Calculated properties

| Formula | Space group | Method | Spin splitting at the valence edge in r2SCAN [meV] | Rashba coefficient of the valence edge in r2SCAN [eV Å] | Share of the valence edge's spins on one axis in r2SCAN [%] | Overall share of the valence edge's spins on one axis in r2SCAN [%] | Spin splitting at the conduction edge in r2SCAN [meV] |
|---|---|---|---|---|---|---|---|
| monoclinic SbB3O6 | No. 5 | r²SCAN with spin-orbit coupling | 10 | 0.12 | 100 | 100 | 17 |